Formula, Symmetry, Theory, Remark, Result
Hf3TaN2, "Cmcm, #63", r2SCAN, -, states at the Fermi level 0.34 per eV per atom
C24H16CoN10Se2, "P-1, #2", r2SCAN+rVV10, -, nearest neighbours (C–H) 1.08 Å; nearest neighbours (C–N) 1.18 Å; nearest neighbours (N–N) 1.31 Å; nearest neighbours (C–Se) 1.77 Å; nearest neighbours (Co–N) 2.06 Å
Cu2MgSe2, "R-3m, #166", r2SCAN, -, mean electron effective mass 0.11 m_e
LaMgMnSi2, "I-4m2, #119", r2SCAN, -, shear modulus 62.8 GPa; Young's modulus 149 GPa; Poisson ratio 0.18; density 4.56 g/cm³; hydrostatic bulk modulus 78.3 GPa; universal anisotropy index 0.11
BaAsF, "C2/m, #12", r2SCAN+rVV10, -, field gradient Vzz (Ba) -4.71 ×10²¹ V/m²; field gradient's asymmetry (Ba) 0.16; quadrupole coupling size (Ba) 26.9 MHz; highest NQR line (Ba) 13.5 MHz; field gradient Vzz (As) -26.1 ×10²¹ V/m²; field gradient's asymmetry (As) 0.18
Te2Se, Pnnm, HSE06, -, calculated band gap 0.55 eV
Y6Se5S, C2/m, r2SCAN, -, unscreened plasma energy of free electrons 2.49 eV; least unscreened plasma energy over polarisations 2.19 eV; lowest plasmon 17.10 eV; plasmonic quality −ε1/ε2 at 633 nm 1.3; sunlight absorbed by an opaque piece 39 %; daylight through a 10 nm film 64 %
HfNbB4, "Immm, #71", r2SCAN, -, resistivity times mean free path along worst axis 10.9 ×10⁻¹⁶ Ω m²
VNi3Pd2, "Cmmm, #65", r2SCAN, -, permittivity at 633 nm (ε1) -19; permittivity at 633 nm (ε2) 40
Rb2KGdCl6, "Fm-3m, #225", r2SCAN+rVV10, -, "electrons per atom (filled shells, Rb 4p) 6.0; band centre from the valence band top (filled shells, Rb 4p) -9.01 eV; electrons per atom (filled shells, K 3p) 6.0; band centre from the valence band top (filled shells, K 3p) -10.49 eV; electrons per atom (filled shells, Gd 5d) 1.7; electrons per atom (filled shells, Gd 4f) 7.1"
Cu2AsPO7, "Cm, #8", r2SCAN+U, -, mean spins with what they induce (Cu) 1 μB
Ca4CoSn8, "Pmm2, #25", r2SCAN, -, interband ε2 (3 eV) 11; interband ε2 (5 eV) 5.6
BaNiC2, "Amm2, #38", r2SCAN, -, nearest neighbours (C–C) 1.32 Å; nearest neighbours (Ni–C) 2.01 Å; nearest neighbours (Ba–C) 2.97 Å
Bi2CoAlO6, "R3, #146", r2SCAN+U, -, distance to the next valence band 0.20 eV
Sc4Mo2Ge3C3, "C2/c, #15", r2SCAN, -, mean Bader charge (Sc) 1.61 e; mean Bader charge (Mo) 0.96 e; mean Bader charge (Ge) -0.95 e; mean Bader charge (C) -1.84 e
Ca4Ag3F12, Im-3, r2SCAN, -, site moments (Ag) 0.22 μB
chursinite (Hg3AsO4), -, r2SCAN, -, bulk modulus 37 GPa
TlInPo2, "I4/mcm, #140", r2SCAN+rVV10, -, electron mass (in the ab plane) 0.18 m_e; electron mass (along c) 0.11 m_e
KCaPdF6, "Imma, #74", r2SCAN, -, largest spin moment within a sphere 0.60 μB; mean spin splitting in the top 1 eV of filled states 0.004 eV; mean spin splitting in the bottom 1 eV of empty states 0.004 eV; best other order less best altermagnet 0.0 meV per magnetic atom
NiZnGa, P42/mmc, r2SCAN, "metallic, and in good metals electrons carry most of the heat", electronic thermal conductivity by Wiedemann Franz at 300 K 100 W/(m K); bulk over shear modulus 2.09; longitudinal sound speed 5.18 km/s; transverse sound speed 2.80 km/s; mean sound speed 3.13 km/s; Debye temperature 380 K; minimum lattice thermal conductivity 1.0 W/(m K)
SrZn2GaGe, "Imm2, #44", r2SCAN, -, nearest neighbours (Zn–Ge) 2.53 Å; nearest neighbours (Zn–Zn) 2.55 Å; nearest neighbours (Zn–Ga) 2.57 Å; nearest neighbours (Sr–Ge) 3.27 Å
RbSmMo2O8, "Pbcn, #60", r2SCAN, -, hole mass (along c) 2.3 m_e; hole mass (along a) 3.7 m_e
KAsH2, "Pmmn, #59", r2SCAN, -, field gradient Vzz (K) 0.65 ×10²¹ V/m²; field gradient's asymmetry (K) 0.95; quadrupole coupling size (K) 0.942 MHz; highest NQR line (K) 0.537 MHz; field gradient Vzz (As) -31.9 ×10²¹ V/m²; field gradient's asymmetry (As) 0.62
YFe10Si2, "Immm, #71", r2SCAN, -, states at the Fermi level 0.59 per eV per atom